Computed values

Within DFT-HSE06, Zr substituting for Nb in NbIr2Rh (space group P4/mmm) (1 in 8) is found to have a N(E) within ~0.4 eV of E$_{F}$ of 0.299 states/eV per atom.
Ta$_{4}$MoCr(110) (space group P4/mmm, tetragonal) (8.9 Å film) was studied in DFT-PBEsol, where its specific surface energy equals 2.8 J m-2.
Within DFT-r2SCAN, the Ge$_{\mathrm{Ga}}$ defect (site 2 of 4) in Ga$_{4}$AlP$_{3}$Sb$_{2}$ (space group Cm, monoclinic) (1 in 12) is found to have a substitution energy of 1.6 eV.
Within SevenNet-l3i5 (machine-learned potential), Ag$_{4}$Al$_{7}$ (space group C2/m, monoclinic) is found to have a frequency of the lowest Γ-point optical mode (negative values denote imaginary frequencies) of 47.54 cm-1.
Within r2SCAN+D4, the V$_{\mathrm{Sr}}^{×}$ defect in Ba$_{2}$Sr$_{6}$Au (space group Fm$\bar{3}$m, cubic) (36-atom cell) is found to have a N(E) within ~0.4 eV of E$_{F}$ of 1.138 states/eV per atom.
In$_{7}$P$_{3}$As$_{3}$Sb (space group Imm2, orthorhombic) was studied in DFT-HSE06, where its computed maximum gap around the Fermi energy equals 0.475 eV and its computed HOMO-LUMO gap equals 0.475 eV.
The Sn$_{\mathrm{In}}$ defect in LiInSi$_{2}$O$_{6}$ pyroxene (1 in 4) was studied in PET-OMat-S+D3(BJ) (machine-learned potential), where its substitution energy equals 1.0 eV.
Within DFT-PBEsol, the Cd$_{\mathrm{In}}$ defect (3-fold site) in In$_{2}$S (space group R$\bar{3}$m, rhombohedral) (1 in 16) is found to have a N(E) within ~0.4 eV of E$_{F}$ of 0.307 states/eV per atom.
Within DFT-HSE06, Pd$_{9}$Cu$_{2}$Bi (space group P4/mmm, tetragonal) is found to have a N(E) within ~0.4 eV of E$_{F}$ of 0.541 states/eV per atom.
Within DFT-HSE06, the V$_{\mathrm{Ag}}^{×}$ defect (4-fold site) in Sr$_{2}$Ag$_{3}$Zn$_{4}$Sn (space group P$\bar{4}$m2, tetragonal) (30-atom cell) is found to have a N(E) within ~0.4 eV of E$_{F}$ of 0.377 states/eV per atom.
Within DFT-PBEsol, InHf$_{2}$Zr$_{3}$N$_{4}$ (space group C2/m, monoclinic) is found to have a N(E) within ~0.4 eV of E$_{F}$ of 0.511 states/eV per atom and an alloy formation enthalpy from the C2/m parent compounds InHf$_{5}$N$_{4}$ and InZr$_{5}$N$_{4}$ of -6.042 meV/atom.
The Ta$_{\mathrm{Zr}}$ defect in ZrTiMo$_{2}$Si$_{4}$ (space group Pmm2, orthorhombic) (1 in 4) was studied in M06-SX, where its N(E) within ~0.4 eV of E$_{F}$ equals 0.322 states/eV per atom.
Within DFT (LDA), CsAlTe$_{2}$(101) (space group I4/mcm, tetragonal) (13.9 Å film) is found to have an electron affinity of 2.6 eV.
Within DFT (LDA), the Ge$_{\mathrm{i}}^{×}$ defect in BaGaGeH (space group P3m1, trigonal) (36-atom cell, from the pure elements) (remark: doubtful: it includes the strain energy of another functional's geometry) is found to have an E$_{form}$ of 3.0 eV.
The Mo$_{\mathrm{Al}}$ defect in L12 Pt$_{3}$Al (1 in 8) was studied in DFT-r2SCAN (remark: doubtful), where its substitution energy equals 1.6 eV.
Within MACE-MPA-0 (machine-learned potential), Au$_{5}$Cu$_{3}$ (space group P4/mmm, tetragonal) is found to have a polycrystalline shear modulus in the Voigt-Reuss-Hill approximation of 28.04 GPa, an E$_{Hill}$ of 78.54 GPa, a C$_{11}$ of 166.2 GPa, a C$_{12}$ of 107.5 GPa, a C$_{13}$ of 123.4 GPa and a C$_{33}$ of 141.8 GPa.
Within DFT-PBEsol, Si$_{5}$C$_{3}$(11$\bar{2}$0) (space group P3m1, trigonal) (6.3 Å film) is found to have a work function Φ of 4.7 eV.
The B$_{\mathrm{Al}}^{×}$ defect in Fe$_{6}$Al$_{2}$B (space group P$\bar{6}$2m, hexagonal) (27-atom cell) was studied in r2SCAN+rVV10, where its N(E) within ~0.4 eV of E$_{F}$ equals 0.472 states/eV per atom, its spin polarization ratio near the Fermi energy equals -49.84 %, its M$_{tot}$ per cell equals 43.72 μ_B and its maximum spin magnetic moment on a single atom equals 2.720 μ_B.
Within vdW-DF3-opt2, CsCaP (space group P4/nmm, tetragonal) is found to have a computed maximum gap around the Fermi energy of 1.489 eV and a computed HOMO-LUMO gap of 1.489 eV.
A sheet of W4MoS6Te4 (space group Cm) (2 layers) was studied in MS0 (remark: doubtful), where its electron affinity equals 3.5 eV.
Ag$_{2}$SiSeTe$_{2}$(010) (space group Cmc2$_{1}$, orthorhombic) (7.4 Å film) was studied in HISS (remark: doubtful: it includes the strain energy of another functional's geometry), where its specific surface energy equals 0.2 J m-2.
Ca$_{3}$MgO$_{4}$ (space group Cmmm, orthorhombic) was studied in MACE-MPA-0 (machine-learned potential), where its polycrystalline shear modulus in the Voigt-Reuss-Hill approximation equals 74.39 GPa, its E$_{Hill}$ equals 182.4 GPa, its Hill-averaged Poisson ratio equals 0.226, its isotropic aggregate V$_{P}$ equals 7.961 km s⁻¹, its polycrystalline transverse sound velocity equals 4.738 km s⁻¹ and its Debye temperature from elastic wave velocities equals 663.1 K.
Within vdW-DF-C09, BaCaN$_{4}$ (space group C2, monoclinic) is found to have a N(E) within ~0.4 eV of E$_{F}$ of 0.469 states/eV per atom.
A (001) film of NiFe2Se4 (about 10 Å thick, with Te for the outermost Se) was studied in DFT-PBEsol, where its work function Φ equals 4.6 eV.